compound	theory	remark	segregation energy from its most stable site in bulk Cu (negative if bound) [eV]
nitrogen diffusion along the (001) Σ5 twist boundary in fcc Cu	RPBE	the same calculation in r2SCAN missed its lab check	-0.49